crystal  space group  system  functional  net spin moment of the cell [μB]  largest spin moment on one atom [μB]
orthorhombic Cu2K3O4  Cmcm  neutral K vacancy (6-fold site), 36-atom host supercell  r2SCAN+D3(BJ)  3  0.586